Simulation summary

compound	system	functional	maximum backward pull on the departing fragment [eV/Å]	elevation gain of the outgoing fragment where the pull-back force peaks [Å]
fluorinated α-Al2O3(0001) (15.3 bridging F nm⁻²)	recoil ejection of Al from the surface, kick along the outward normal to the Al atom, which has 6 Al-O bonds to the surface and lies 2.89 Å below the highest atom, 1.37 nm² cell at 0 K, one trajectory after a recoil of 16.96 eV, the departing fragment being the kicked atoms with any ligands that hung on them, less any that have broken away	r2SCAN molecular dynamics	7.33	2.59